Task: estimate the hybrid DFT (HSE06) result for In3AlN3Sb in Pmm2.
Answer: calculated electronic band gap 0.00 eV

Task: estimate the vdW-DF-cx result for Sr₂SbNbTe₆ in P3̄m1, #164.
Answer: calculated electronic band gap 0.00 eV

Q: What does HSE06@PBE give for LuNbO4 in P-4m2?
A: The calculated electronic band gap is 3.94 eV.

Task: estimate the DFT-PBE result for HfGeSi₂N₄O₂ in P1, #1.
Answer: calculated electronic band gap 3.73 eV

Task: estimate the DFT-PBEsol result for Na₃Cl₂Br in P6̄m2, #187.
Answer: calculated electronic band gap 3.85 eV

Q: What does HSE06@PBE give for Sr₂HfSnO₆ in Fm3̄m, #225?
A: The calculated electronic band gap is 5.85 eV.

Task: estimate the DFT (r2SCAN) result for KAs4O6Br in P6/mmm.
Answer: calculated electronic band gap 3.28 eV

Task: estimate the HSE06@PBE result for InAl₃NAs₃ in Cm, #8.
Answer: calculated electronic band gap 1.12 eV

Task: estimate the hybrid DFT (HSE06) result for Li₂Nb₄O₁₁ in C2/m, #12 (under 12 GPa).
Answer: calculated electronic band gap 3.99 eV

Q: What does DFT-PBE give for K2AgFeF6 in Fm-3m (+2% uniaxial strain along [111]) (remark: not the ground state)?
A: The calculated electronic band gap is 0.59 eV.

Task: estimate the revTPSS result for ScNiO₃ in R3, #146 (remark: doubtful: so small a gap may close between the k-points).
Answer: calculated electronic band gap 0.06 eV

Experimentally, unstrained CsCl (Pm-3m) has a band gap of 8.3 eV.
Task: estimate the GLLB-SC result for alpha-CsCl in Pm-3m (+0.5% biaxial strain in the (111) plane).
Answer: calculated electronic band gap 9.35 eV

Task: estimate the DFT (r2SCAN) result for NbTaN2 in P-6m2.
Answer: calculated electronic band gap 0.00 eV

Experiment gives BeSe (adamantine, F-43m) a band gap of 4.3 eV (300 K).
Task: estimate the GW (G0W0 from PBE) result for wurtzite beryllium selenide in P6₃mc, #186.
Answer: calculated electronic band gap 4.39 eV

Q: What does SCAN give for CuAlSiO₄ in I2₁2₁2₁, #24 (under 3 GPa)?
A: The calculated electronic band gap is 1.38 eV.

In experiments on unstrained SiC (4H, P63mc), the band gap is 3.26 eV (indirect).
Q: What does GW (G0W0 from PBEsol) give for 4H-SiC in P63mc (+2.25% biaxial strain in the (0001) plane, other dimensions held)?
A: The calculated electronic band gap is 3.03 eV.

Q: What does RPBE give for Zr₂TiN₃ in P3̄m1, #164 (biaxially strained by -1.5% in the (0001) plane)?
A: The calculated electronic band gap is 0.00 eV.

Task: estimate the DFT (r2SCAN) result for Mg₃Cd₃Sn₂O₈ in Pmm2, #25 (in the Mg₃Cd₃Zn₂O₈ lattice).
Answer: calculated electronic band gap 0.00 eV

Task: estimate the WC result for NbTaCSi in R3m, #160 (under 10 GPa).
Answer: calculated electronic band gap 0.00 eV

Q: What does HSE06@PBE give for SnNCl in P3m1, #156 (uniaxial strain ∥ [11̄00]: -3%, transverse dimensions constant)?
A: The calculated electronic band gap is 2.22 eV.

Q: What does GW (G0W0 from LDA) give for Mo2SSe2Te in P3m1 (remark: doubtful)?
A: The calculated electronic band gap is 0.80 eV.

Task: estimate the optB88-vdW result for LiAgCl₂ in R3̄m, #166.
Answer: calculated electronic band gap 2.67 eV

Q: What does HSE06@PBE give for CdZnGa₄O₈ in F4̄3m, #216 (biaxially strained by -3.6% in the (110) plane)?
A: The calculated electronic band gap is 3.61 eV.

Task: estimate the DFT-PBEsol result for NaGaSe₂ in I4/mcm, #140.
Answer: calculated electronic band gap 1.54 eV